DFT results

Within PBEsol ΔSCF on r²SCAN+rVV10 geometries, a Ru atom (in O4Ru; bonded to 4 O) of reacted RuO4 (turned into CH3O4Ru (with CH3 from the slab, on Si)) on α-cristobalite SiO2(101) slab with 4.9 Si-bound CH3 per nm² of surface (surface concentration Γ = 0.61 nm⁻²) (remark: its lab check passed, but had no case like this; its calibration, in a metal, may not carry over; other products may be lower; less sure, as electrons probably drifted into a level that the hole pulls down; functionals disagree widely; less sure for a transition metal in a compound) is found to have an E_B(Ru 3d5/2) (adsorbate-free surface E_vac = 0, calibrated to one experimental line) of 290.40 eV. A surface Ru atom (bonded to 9 Ru, and to Cl of the adsorbate; 1.2 Å below the adsorbate-free surface's top heavy atom) beside intact adsorbed SiMeCl3 on Ru(0001), with a quarter layer of O in hcp hollows (2×2) (coverage 0.99 per nm²) was studied in PBEsol ΔSCF on r²SCAN+rVV10 geometries (remark: its lab check passed, but had no case like this; at best metastable, as a reacted form is lower), where its Ru 3d5/2 core-level binding energy (CLBE, Fermi-level reference, aligned to one measured peak) equals 279.64 eV and its Ru 3d5/2 binding energy shift relative to the substrate peak equals -0.35 eV. Within RPBE ΔSCF on r²SCAN+rVV10 geometries, a surface Ru atom (bonded to H, 6 Al and 4 Ru, and to C and Pt of the adsorbate; 0.3 Å above the adsorbate-free surface's top heavy atom) beside intact adsorbed Pt(MeCp)Me3 on pristine RuAl(110) (surface concentration Γ = 1.00 nm⁻²) (remark: its lab check passed, but had no case like this; partly dissociated, with a bond stretched by over 18%; its calibration, in a metal, may not carry over; at best metastable, as a reacted form is lower) is found to have a Ru 3d5/2 core-level binding energy (CLBE, Fermi-level reference, aligned to one measured peak) of 279.04 eV. A Ru atom (in C5H5Ru; bonded to 5 C, and to 4 Al of the surface) of the adsorbed product of the step RuCp2 → Ru(C5H5)* + C5H5* on bare (111)-oriented aluminum surface (surface concentration Γ = 0.91 nm⁻²) was studied in r²SCAN ΔSCF on r²SCAN+rVV10 geometries (remark: its lab check passed, but had no case like this; its calibration, in a metal, may not carry over; the product may have lower forms; less sure for a transition metal in a compound), where its Ru 3d5/2 core-level binding energy (CLBE, Fermi-level reference, aligned to one measured peak) equals 279.39 eV.